{"compound": "BeCrCm3S7", "space_group": "P63, #173", "method": "r2SCAN meta-GGA", "minimum beryllium–sulfur bond distance d_min [Å]": 2.11, "minimum chromium–sulfur bond distance d_min [Å]": 2.40, "closest curium–sulfur separation [Å]": 2.71}
{"compound": "Fe2SeS", "space_group": "P4mm, #99", "method": "r2SCAN+rVV10", "minimum iron–sulfur bond distance d_min [Å]": 2.29, "minimum iron–selenium bond distance d_min [Å]": 2.42}